{"compound": "ion-pair production in the gas phase (e + SnCl(OH)2 → SnCl(OH)⁺ + OH⁻ + e)", "method": "r²SCAN-D4//ωB97X-D3(BJ)", "remark": "not checked against measurements", "reaction threshold energy from thermochemistry at 0 K [eV]": 9.87}
{"compound": "gas-phase ion-pair formation e⁻ + TiCpMe2 → TiCpMe⁺ + CH3⁻ + e⁻", "method": "CCSD(T)//ωB97X-D3(BJ)", "remark": "not checked against measurements", "reaction threshold energy from thermochemistry at 0 K [eV]": 8.81}
{"compound": "gas-phase dissociative electron attachment e⁻ + EtCpH → C7H9⁻ (SMILES C[CH]C1=CC=CC1) + H", "system": "parent molecule: 1-ethylcyclopentadiene", "method": "CCSD(T)//ωB97X-D3(BJ)", "remark": "not checked against measurements", "reaction threshold energy from thermochemistry at 0 K [eV]": 2.88}
{"compound": "gas-phase ion-pair formation e⁻ + CF3CHFCHF2 → CHF2CHF⁻ (as loosely held pieces) + CF3⁺ + e⁻", "system": "parent molecule: 1,1,1,2,3,3-hexafluoropropane", "method": "CCSD(T)//ωB97X-D3(BJ)", "remark": "not checked against measurements", "reaction threshold energy from thermochemistry at 0 K [eV]": 11.20}
{"compound": "e + TaO(NH2) → NH2 + TaO+ + 2e (dissociative ionization, gas phase)", "method": "CCSD(T)//ωB97X-D3(BJ)", "remark": "not checked against measurements", "reaction threshold energy from thermochemistry at 0 K [eV]": 12.04}
{"compound": "gas-phase ion-pair formation e⁻ + BCl2(OtBu) → BCl2⁻ + OtBu⁺ (rearranged) + e⁻", "method": "ωB97M-V//ωB97X-D3(BJ)", "remark": "not checked against measurements", "reaction threshold energy from thermochemistry at 0 K [eV]": 10.29}
{"compound": "electron-induced heterolytic cleavage POCl3 → POCl2⁺ + Cl⁻ in the gas phase", "method": "r²SCAN-D4//ωB97X-D3(BJ)", "remark": "not checked against measurements", "reaction threshold energy from thermochemistry at 0 K [eV]": 8.97}
{"compound": "gas-phase electron–GeHF3 collision process yielding the GeF3⁺ fragment ion, a neutral H atom and 2 free electrons", "method": "PBE0-D3(BJ)//ωB97X-D3(BJ)", "remark": "not checked against measurements", "reaction threshold energy from thermochemistry at 0 K [eV]": 13.62}
{"compound": "the gas-phase dissociative ionization e⁻ + Zn(OiPr) → Zn⁺ + OiPr + 2 e⁻", "method": "B2GP-PLYP-D3(BJ)//ωB97X-D3(BJ)", "remark": "not checked against measurements", "reaction threshold energy from thermochemistry at 0 K [eV]": 10.62}
{"compound": "gas-phase electron–TiCl2(OH)2 collision process yielding the TiCl(OH)2⁺ fragment ion, a neutral Cl atom and 2 free electrons", "method": "B2GP-PLYP-D3(BJ)//ωB97X-D3(BJ)", "remark": "not checked against measurements", "reaction threshold energy from thermochemistry at 0 K [eV]": 11.96}
{"compound": "gas-phase dissociative ionization e⁻ + AsH2(NEt2) → AsH(NEt2)⁺ + H + 2 e⁻", "method": "B2GP-PLYP-D3(BJ)//ωB97X-D3(BJ)", "remark": "not checked against measurements", "reaction threshold energy from thermochemistry at 0 K [eV]": 9.19}
{"compound": "O-loss channel forming O2⁻ in DEA to gaseous O3", "system": "parent molecule: ozone", "method": "PBE0-D3(BJ)//ωB97X-D3(BJ)", "remark": "not checked against measurements", "reaction threshold energy from thermochemistry at 0 K [eV]": 0.44}